[r²SCAN shifted to the HSE06 gap] CuGe5O14Pb3 [C2/c]: direct absorption onset at α = 1 μm⁻¹ = 4.28 eV, computed blueshift of the absorption onset from the bandgap = 0.59 eV, direct absorption onset at α = 10 μm⁻¹ = 5.80 eV, direct absorption coefficient at 589 nm = 0.00 per μm, limiting efficiency of a 0.5-micrometre-thick solar cell based on the direct absorption spectrum = 0.0 %
[r²SCAN+rVV10 shifted to the HSE06 gap] C22H28Cl6O9 [R3m]: direct absorption onset at α = 1 μm⁻¹ = 5.63 eV, computed blueshift of the absorption onset from the bandgap = 0.07 eV, direct absorption onset at α = 10 μm⁻¹ = 5.96 eV, direct absorption coefficient at 589 nm = 0.00 per μm, limiting efficiency of a 0.5-micrometre-thick solar cell based on the direct absorption spectrum = 0.0 %